Calculated properties

## InGa₂P₂As (Cm), in the InGa₂P₂Sb lattice
HISS results
computed energy gap: 1.48 eV

## FePO (P2₁/c)
LDA results
computed energy gap: 0.00 eV

## ZrTiTe₄ (P2/m), [001] axis strained by -3%, remaining dimensions unchanged
HSE03+SOC results
computed energy gap: 0.00 eV

## rock-salt MgSe (Fm-3m)
PBE0-1/3 results
computed energy gap: 3.92 eV
observed: MgSe (zinc blende, F-43m): band gap 4.05 eV (300 K)